Calculated properties

crystal & symmetry & system & functional & remark & result \\
\hline
Pt9RuMg2 & #123 & point defect Au_Pt (site 3 of 4), 1 in every 18 substituted & r²SCAN & - & lattice constant a 3.919 Å; lattice constant c 11.84 Å; mean distance from the doped site to its 12 nearest neighbours 2.803 Å; change in volume per atom 0.691 % \\
Ga2In2PSb3 & #156 & (11-20) surface plane, 6.5 Å thick layer & HSE06 & - & calculated smallest direct gap 1.171 eV \\
AlGa2Ni2 & - & slab cut parallel to the (11-20) plane, slab thickness of about 8 Å, indexed in the ordered cell, Al atoms nearest the surface replaced with In & HSE06 & - & work function 4.57 eV \\
BiAlPt2Zr2 & #122 & (110) surface plane, 8.9 Å thick layer & r²SCAN & - & mean distance to the nearest neighbour 2.618 Å; distance between the film's outermost nuclei 7.423 Å; shortest distance between two atoms 2.530 Å \\
Pt7SnSb2 & I4/mmm & (100) surface, 4.0 Å film & HSE06 & - & work function 5.08 eV \\
Ag2CaSiSe4 & #23 & (100) surface plane, 14.1 Å thick layer & HISS & doubtful: the cells may differ in a second way, such as a distortion that only some of them made, so their differences needn't come from the stated change & calculated band gap 1.60 eV \\
Al6GaP3As4 & #2 & neutral point defect V_Al (next to 3 As and 3 P), 28 atoms/cell & v2-sregTM & - & density of states within about 0.4 eV of the Fermi level 0.414 states/eV per atom \\
Rh9TaPu2 & #164 & (0001) surface plane, 6.8 Å thick layer & PBEsol & - & density of states within about 0.2 eV of the Fermi level 2.817 states/eV per atom \\